compound & symmetry & theory & atomic volume [Å3/atom] \\
\hline
orthorhombic K2 Li2 S4 Ti1 & C222, #21 & SCAN+rVV10 & 23.5 \\